Simulation summary

formula, symmetry, system, theory, remark, result
ZnTaVO6, "P1, no. 1", -, PBEsol, -, mean electronic relative permittivity 4.039; long-wavelength refractive index (mean over directions) 2.010
Mg2ZnC3N6, "C2/m, no. 12", -, PBEsol, doubtful: it relaxed to a cell whose proportions differ from the given one's by over 8%, mean electronic relative permittivity 3.858; mean lattice thermal conductivity at 300 K 6.827 W/(m K); mean lattice thermal conductivity at 300 K with a single isotope of each element 6.867 W/(m K); long-wavelength refractive index (mean over directions) 1.964
Ba2SrCaBi2Br2, "R3m, no. 160", -, r2SCAN+D4, -, mean electronic relative permittivity 5.535; long-wavelength refractive index (mean over directions) 2.353; birefringence (extraordinary less ordinary index) -0.148
Cd4MgSe5, "I-4m2, no. 119", in the Cd4MgS5 lattice, r²SCAN, -, mean electronic relative permittivity 5.859; long-wavelength refractive index (mean over directions) 2.421
Cs2CaMgBi2, "P-4m2, no. 115", -, PBEsol, doubtful, mean electronic relative permittivity 8.295; mean lattice thermal conductivity at 300 K 1.348 W/(m K); lattice thermal conductivity across the c axis at 300 K 1.673 W/(m K); lattice thermal conductivity along the c axis at 300 K 0.698 W/(m K); mean lattice thermal conductivity at 300 K with a single isotope of each element 1.361 W/(m K); long-wavelength refractive index (mean over directions) 2.880
Ba3La4O9, "R3, no. 146", -, r²SCAN, -, mean electronic relative permittivity 3.965; long-wavelength refractive index (mean over directions) 1.991; birefringence (extraordinary less ordinary index) -0.013
Ba3SrMg2As4, Cm, -, r²SCAN, -, mean electronic relative permittivity 7.848; long-wavelength refractive index (mean over directions) 2.801
NaZnCdGaO4, "I-4, no. 82", -, PBEsol+U, -, mean electronic relative permittivity 4.227; long-wavelength refractive index (mean over directions) 2.056
ZnHfS3, "R-3c, no. 167", -, PBEsol, -, mean electronic relative permittivity 9.841; long-wavelength refractive index (mean over directions) 3.137
CsAlSe2, "Ama2, no. 40", -, EV93, -, mean electronic relative permittivity 3.357; long-wavelength refractive index (mean over directions) 1.832
Rb2PdF2IBr, Pm, -, r2SCAN+D3(BJ), doubtful, mean electronic relative permittivity 3.429; long-wavelength refractive index (mean over directions) 1.852
Cd2GeSiP4, "I-4, no. 82", -, r²SCAN, -, mean electronic relative permittivity 10.20; long-wavelength refractive index (mean over directions) 3.194